DFT results

Compound & Space group & System & Method & Remark & Result \\
\hline
magnesium zinc selenide (MgZn$_3$Se$_4$) & P$\bar{4}$3m & point defect $\mathrm{Ge_{Se}}$, alloy with an ordered atomic arrangement & r²SCAN & the spin is unsure & no. of unpaired e⁻ (charge +1) 1; no. of unpaired e⁻ (charge -1) 1; no. of unpaired e⁻ (charge -2) 0.0 \\
HfO2 & P42/nmc & La on Hf's site & r²SCAN & - & no. of unpaired e⁻ (charge +1) 0.0 \\
zinc-blende ZnS & F-43m & B on S's site & r²SCAN & the spin is unsure & no. of unpaired e⁻ (charge +3) 0.0; no. of unpaired e⁻ (charge +1) 0.0; no. of unpaired e⁻ (charge -2) 1 \\
magnesium zinc oxide (MgZnO$_2$) & Pmc2$_1$ & point defect $\mathrm{K_{Mg}}$, alloy with an ordered atomic arrangement & r²SCAN & - & no. of unpaired e⁻ (charge 0) 1; no. of unpaired e⁻ (charge -1) 0.0 \\
Ga7AlAs8 & F-43m & interstitial Fe, an ordered alloy & r²SCAN & a lower state may be missing & no. of unpaired e⁻ (charge +2) 4; no. of unpaired e⁻ (charge +1) 3; no. of unpaired e⁻ (charge 0) 2; local magnetic moment on the Fe atom in charge state +2, within its PAW sphere 3.10 Bohr magnetons; local magnetic moment on the Fe atom in charge state +1, within its PAW sphere 2.77 Bohr magnetons; local magnetic moment on the Fe atom in charge state 0, within its PAW sphere 2.22 Bohr magnetons \\
Al$_7$BN$_8$ & Cm & point defect $\mathrm{Si_{i}}$, alloy with an ordered atomic arrangement & r²SCAN & the spin is unsure; a lower state may be missing & no. of unpaired e⁻ (charge +2) 0.0; no. of unpaired e⁻ (charge +1) 1; no. of unpaired e⁻ (charge -1) 1; no. of unpaired e⁻ (charge -2) 0.0; local magnetic moment on the Si atom in charge state +1, within its PAW sphere -0.01 Bohr magnetons; local magnetic moment on the Si atom in charge state -1, within its PAW sphere -0.01 Bohr magnetons \\
cubic Sc2O3 & Ia-3 & interstitial Co & r²SCAN & a lower state may be missing & no. of unpaired e⁻ (charge +4) 1; no. of unpaired e⁻ (charge +3) 0.0; no. of unpaired e⁻ (charge +2) 3; no. of unpaired e⁻ (charge +1) 2; no. of unpaired e⁻ (charge -1) 0.0; no. of unpaired e⁻ (charge -2) 1 \\
HZO & P$\bar{1}$ & point defect $\mathrm{Al_{i}}$, alloy with an ordered atomic arrangement & r²SCAN & the spin is unsure; a lower state may be missing & no. of unpaired e⁻ (charge +3) 0.0; no. of unpaired e⁻ (charge +1) 0.0; no. of unpaired e⁻ (charge 0) 1; no. of unpaired e⁻ (charge -1) 0.0; local magnetic moment on the Al atom in charge state 0, within its PAW sphere 0.07 Bohr magnetons \\
indium aluminum phosphide (InAl$_3$P$_4$) & P$\bar{4}$3m & point defect $\mathrm{Zr_{In}}$, alloy with an ordered atomic arrangement & r²SCAN & - & no. of unpaired e⁻ (charge +1) 0.0; no. of unpaired e⁻ (charge 0) 1 \\
tetragonal lead titanate & P4mm & point defect $\mathrm{Ir_{Pb}}$ & r²SCAN & the spin is unsure & no. of unpaired e⁻ (charge +3) 0.0; no. of unpaired e⁻ (charge +2) 3; no. of unpaired e⁻ (charge +1) 2; no. of unpaired e⁻ (charge 0) 1; no. of unpaired e⁻ (charge -1) 0.0; local magnetic moment on the Ir atom in charge state +2, within its PAW sphere 1.84 Bohr magnetons \\
tetragonal magnesium fluoride & - & point defect $\mathrm{Ir_{Mg}}$ & r²SCAN & the spin is unsure & no. of unpaired e⁻ (charge +2) 1; no. of unpaired e⁻ (charge +1) 0.0; no. of unpaired e⁻ (charge 0) 1; no. of unpaired e⁻ (charge -1) 2; no. of unpaired e⁻ (charge -2) 1; no. of unpaired e⁻ (charge -3) 0.0 \\
C-type lanthanum oxide & - & point defect $\mathrm{Ar_{i}}$ & r²SCAN & the spin is unsure; a lower state may be missing; the guest may have taken a host atom's site & no. of unpaired e⁻ (charge +2) 2; local magnetic moment on the Ar atom in charge state +2, within its PAW sphere 0.01 Bohr magnetons \\